Computed values

| Compound | Symmetry | Functional | Remark | Density of states within about 0.2 eV of the Fermi level [states/eV per atom] |
|---|---|---|---|---|
| Al4CuAg2 | R3m | hybrid DFT (HSE06) | doubtful | 0.246 |